Simulation summary

We ran LAK on r²SCAN geometries on a Zn atom (bonded to 5 O; to 4 O without the defect; 3.46 Å from the defect) at interstitial H (charge +1; as a hydroxyl; nearest metals Zn at 2.3 Å, Zn at 2.5 Å, Zn at 2.5 Å, Zn at 2.6 Å and Ga at 2.8 Å) in a-InGaZnO (In:Ga:Zn = 2:1:3) (remark: such values missed their lab check; a learned potential made the glass; the sign means little, as η is near 1) and found that its ⁶⁷Zn quadrupole coupling C_Q (eQV_zz/h) is -11.4 MHz.
When a Zn atom (bonded to 4 O; 2.40 Å from the defect) at an O vacancy (charge +2; the missing O was bonded to 1 Ga and 3 Zn; nearest metals Ga at 2.1 Å, Zn at 2.4 Å, Zn at 2.4 Å, Zn at 2.6 Å and Zn at 3.3 Å) in amorphous Ga-Zn-O with Ga:Zn = 1:2 is calculated with HSE06 on r²SCAN geometries (remark: such values missed their lab check; a learned potential made the glass; includes a lasting rearrangement of the glass), the ⁶⁷Zn quadrupole coupling C_Q (eQV_zz/h) is 15.0 MHz.
We ran HSE06 on r²SCAN geometries on a Zn atom (bonded to 4 O; to 5 O without the defect; 2.15 Å from the defect) at an O vacancy (charge +2; the missing O was bonded to 2 Ga and 2 Zn; nearest metals Ga at 1.8 Å, Ga at 2.0 Å, Zn at 2.1 Å, Zn at 2.6 Å and Zn at 3.4 Å) in amorphous Ga-Zn-O with Ga:Zn = 1:1 (remark: such values missed their lab check; a learned potential made the glass) and found that its ⁶⁷Zn quadrupole coupling C_Q (eQV_zz/h) is 25.1 MHz.
When a Zn atom (bonded to 4 O at 1.95 to 2.10 Å) in amorphous In-Zn-O with In:Zn = 1:5 (defect-free, quenched sample 6) is calculated with r²SCAN with semicore states (remark: such values missed their lab check; a learned potential made the glass; the sign means little, as η is near 1), the ⁶⁷Zn quadrupole coupling C_Q (eQV_zz/h) is 16.5 MHz.
We ran LAK on r²SCAN geometries on a Zn atom (bonded to 4 O at 1.95 to 2.03 Å) (the lower in coupling of 2 such) in amorphous In-Zn-O with In:Zn = 1:2 (defect-free, quenched sample 3) (remark: such values missed their lab check; a learned potential made the glass) and found that its ⁶⁷Zn quadrupole coupling C_Q (eQV_zz/h) is 15.1 MHz.
We ran HSE06 on r²SCAN geometries on a Zn atom (bonded to 5 O; 3.17 Å from the defect) at an O vacancy with one H 2.4 Å away (charge -1; as H on metal; the missing O was bonded to 4 Zn; the metals nearest to the vacant site are Zn at 1.6 Å, Zn at 1.6 Å, Zn at 1.8 Å, Zn at 2.3 Å and Zn at 3.2 Å) in amorphous Ga-Zn-O with Ga:Zn = 1:5 (remark: such values missed their lab check; a learned potential made the glass; the structure isn't a minimum in HSE06; it may ionize in a larger cell; metals trap two of the electrons, and in HSE06 such forms are almost never as stable as charge +1) and found that its ⁶⁷Zn quadrupole coupling C_Q (eQV_zz/h) is -9.6 MHz.